{"compound": "hexagonal CaCu6Sb4", "space_group": "P-6, no. 174", "method": "DFT-r2SCAN", "plasma frequency [eV]": 3.79, "root-mean-square Fermi velocity [×10⁵ m/s]": 5.07, "ρ0λ product [×10⁻¹⁶ Ω m²]": 19.1, "minimum unscreened plasma frequency [eV]": 3.76, "maximum Drude plasma frequency [eV]": 3.85, "ρλ along the most favorable axis [×10⁻¹⁶ Ω m²]": 18.2}
{"compound": "hexagonal BaIr", "space_group": "P63/mmc, no. 194", "method": "DFT-r2SCAN", "plasma frequency [eV]": 4.91, "root-mean-square Fermi velocity [×10⁵ m/s]": 8.07, "ρ0λ product [×10⁻¹⁶ Ω m²]": 19.4, "minimum unscreened plasma frequency [eV]": 1.72, "maximum Drude plasma frequency [eV]": 8.16, "ρλ along the most favorable axis [×10⁻¹⁶ Ω m²]": 7.74}
{"compound": "tetragonal CSb2Sc2Y2", "space_group": "I4/mmm, no. 139", "method": "DFT-r2SCAN", "plasma frequency [eV]": 2.82, "root-mean-square Fermi velocity [×10⁵ m/s]": 3.51, "ρ0λ product [×10⁻¹⁶ Ω m²]": 23.5, "minimum unscreened plasma frequency [eV]": 2.64, "maximum Drude plasma frequency [eV]": 2.90, "ρλ along the most favorable axis [×10⁻¹⁶ Ω m²]": 22.7}
{"compound": "hexagonal Ge3NdV", "space_group": "P63/mmc, no. 194", "method": "DFT-r2SCAN", "plasma frequency [eV]": 0.86, "root-mean-square Fermi velocity [×10⁵ m/s]": 2.02, "ρ0λ product [×10⁻¹⁶ Ω m²]": 157, "minimum unscreened plasma frequency [eV]": 0.84, "maximum Drude plasma frequency [eV]": 0.87, "ρλ along the most favorable axis [×10⁻¹⁶ Ω m²]": 146}
{"compound": "orthorhombic Al3NiV12", "space_group": "Pmmm, no. 47", "method": "DFT-r2SCAN", "plasma frequency [eV]": 2.46, "root-mean-square Fermi velocity [×10⁵ m/s]": 1.61, "ρ0λ product [×10⁻¹⁶ Ω m²]": 14.1, "minimum unscreened plasma frequency [eV]": 1.99, "maximum Drude plasma frequency [eV]": 2.70, "ρλ along the most favorable axis [×10⁻¹⁶ Ω m²]": 12.1}
{"compound": "Hf5Fe4Pt", "space_group": "P4/mmm", "method": "DFT-r2SCAN", "plasma frequency [eV]": 3.46, "root-mean-square Fermi velocity [×10⁵ m/s]": 4.12, "ρ0λ product [×10⁻¹⁶ Ω m²]": 18.6, "minimum unscreened plasma frequency [eV]": 3.06, "maximum Drude plasma frequency [eV]": 3.64, "ρλ along the most favorable axis [×10⁻¹⁶ Ω m²]": 16.7}
{"compound": "orthorhombic Au3Ga2", "space_group": "Pnma, no. 62", "method": "DFT-r2SCAN", "plasma frequency [eV]": 4.81, "root-mean-square Fermi velocity [×10⁵ m/s]": 8.07, "ρ0λ product [×10⁻¹⁶ Ω m²]": 18.2, "minimum unscreened plasma frequency [eV]": 4.57, "maximum Drude plasma frequency [eV]": 4.94, "ρλ along the most favorable axis [×10⁻¹⁶ Ω m²]": 17.3}
{"compound": "tetragonal FePd9Sb2", "space_group": "P4/mmm, no. 123", "method": "DFT-r2SCAN", "plasma frequency [eV]": 2.46, "root-mean-square Fermi velocity [×10⁵ m/s]": 2.87, "ρ0λ product [×10⁻¹⁶ Ω m²]": 26.6, "minimum unscreened plasma frequency [eV]": 2.35, "maximum Drude plasma frequency [eV]": 2.51, "ρλ along the most favorable axis [×10⁻¹⁶ Ω m²]": 26.0}